Computed values

crystal  symmetry  system  method  remark  result  expt.
In3 Mn1 Zr1  P2/m, #10  -  r²SCAN  not the ground state  average volume per atom 21.2 Å³ per atom  -
CuAu-ordered CuInS2  P-4m2  Ge substituting for In, 1 in 8  LDA  doubtful: it includes the strain energy of another functional's geometry  substitutional energy 1.43 eV  -
Sr2AgGa3Ge4  P-4m2  neutral Ga interstitial, 30-atom cell  HSE03  -  N(E) within ~0.4 eV of EF 0.251 states/eV per atom  -
Ag1 K1 O2  P2/m, #10  -  vdW-DF-C09  -  computed bandgap 0.43 eV  -
LiNbO3-type ZnSnO3  R3c  In substituting for Zn, 1 in 8  HSE  -  computed widest gap in the density of states around EF 2.595 eV; computed energy separation between the highest filled and lowest empty states 0.000 eV  undoped ZnSnO3 (R3c): band gap 3.4 eV
NaICl2  P63/mmc  (10-10) surface, 11.4 Å film  GGA-PBEsol  -  CBM depth below vacuum 4.66 eV  -
ordered Sn0.5Ge2Si0.5N4  I-4, #82  neutral nitrogen vacancy (next to 2 Ge and 1 Si), 28 atoms per supercell  r2SCAN+D3(BJ)-ATM  -  net spin magnetization integrated over the cell 1 μ_B; largest on-site spin moment 0.108 μ_B  -
Al5 Sr1 Zn2  Immm, #71  (010) slab, 18.3 Å slab  r2SCAN+SOC  -  work function 4.04 eV  -
Fe1 Pd6 Y1  P4/mmm, #123  neutral yttrium vacancy, 32 atoms per supercell  r²SCAN  -  average displacement of first-nearest-neighbor atoms away from the defect site -0.062 angstrom; displacement d_max of the most displaced host atom 0.148 angstrom  -
Al4 Hf1 Ni2 Zn1  I4/mmm, #139  titanium-for-hafnium substitution, 1 out of 4  GGA-PBEsol  -  substitutional energy 0.09 eV  -
PbFCl-type EuOCl  P4/nmm  -  GGA-PBEsol  -  a 3.917 angstrom; c 6.709 angstrom  a = 3.965 Å (PbFCl type)
Mn1 Se4 Y2  Fd-3m, #227  -  r²SCAN  -  computed bandgap 0.96 eV  -
Hf2CoCu3Al2  P3m1  neutral Co vacancy, 32-atom cell  r2SCAN+rVV10  -  N(E) within ~0.4 eV of EF 0.467 states/eV per atom  -
Cu1 Ga3 Nd1  I4mm, #107  (100) slab, 4.2 Å slab  SOGGA  -  spin polarisation in the vicinity of the Fermi level 63.98 %; largest on-site spin moment 3.135 μ_B  -
Sn2Te3  R-3m  sheet, 2 layers  r2SCAN+rVV10  -  ⟨dNN⟩ 2.981 angstrom; vertical height h between the lowest and highest atoms 17.75 angstrom; mean interlayer d-spacing 10.44 angstrom  -
GaSeF  Pnnm  sheet, 2 layers  rev-vdW-DF2  -  IP 7.76 eV  -
Co2 Cu1 F8 Sr1  Cmmm, #65  (010) slab, 10.8 Å slab  HISS  -  CBM depth below vacuum 4.44 eV  -
As1 S2 Tl1  P-1, #2  nanosheet, 1-layer slab  LDA  -  average electron effective mass 0.61 m₀  -
SrCu2GeSe4  Ama2  Bi substituting for Ge, 1 in 4  r2SCAN+D3(BJ)+SOC  -  substitutional energy 1.33 eV  -
Ba1 O3 Pt1  P6_3mc, #186  -  HSE  doubtful: it includes the strain energy of another functional's geometry  E_f -1.60 eV per atom  -
Sc6PdSi2  P-62m  (10-10) surface, 12.6 Å film  GGA-PBEsol  -  work function 2.97 eV  -
Pd2 Ta1  Immm, #71  -  r2SCAN+SOC  -  N(E) within ~0.4 eV of EF 0.560 states/eV per atom  -
As2 Au1 La1 Zn1  P3m1, #156  neutral zinc vacancy, 45 atoms per supercell  GGA-PBEsol  -  N(E) within ~0.4 eV of EF 0.202 states/eV per atom  -
Ruddlesden-Popper Ba2SnO4  I4/mmm  Ru substituting for Sn, 1 in 5  GGA-PBEsol  -  substitutional energy 2.57 eV  -
ordered In0.5Ga0.5S0.125Se0.875  Cm, #8  neutral antisite sulfur on the indium sublattice (site 3 of 4), 48 atoms per supercell  rVV10  doubtful: it relaxed to a cell whose proportions differ from the given one's by over 8%  net spin magnetization integrated over the cell 0.865 μ_B; largest on-site spin moment 0.231 μ_B  -
Hf2SnSiO8  Imm2  -  GGA-PBEsol  -  directional harmonic mean hole mass ⟨1/mh*⟩⁻¹ 1.688 m₀; G_VRH 99.54 GPa; modulus of elasticity (Hill average) 259.7 GPa; ω_max(Γ) of the simulation cell 832.9 cm^-1; enthalpy of mixing ΔH_mix from the Immm end members Sn3SiO8 and Hf3SiO8 20.47 meV atom⁻¹; Poisson's ratio νH in the Hill approximation 0.304  -
Br2 Sn1  Pnma, #62  neutral interstitial bromine, tin-rich, 24 atoms/cell  rev-vdW-DF2  -  E_form 2.69 eV  -
ordered Sr0.5Ca0.5Se0.5S1.5  Aem2, #39  -  GLLB-SC  -  directional harmonic mean hole mass ⟨1/mh*⟩⁻¹ 0.559 m₀  -
MgCdZn2O4  I-4m2  (100) surface, 8.8 Å film  HSEsol  -  computed bandgap 2.02 eV  -
Ag2 Ba1 S2 Se1 Sn1 Te1  P1, #1  -  SevenNet-l3i5+D3(BJ) (machine-learned potential)  -  average volume per atom 26.8 Å³ per atom  -
Fe2 Mn2 Ni3 Pd1  P4/mmm, #123  (110) slab, 3.7 Å slab  r²SCAN  -  work function 4.44 eV  -
Mn4 O8 Sn1  C2/m, #12  neutral oxygen vacancy (site 2 of 3), 26-site supercell, all Δμ = 0 relative to the elemental phases  TM  not the ground state; doubtful: it includes the strain energy of another functional's geometry  E_form 4.23 eV  -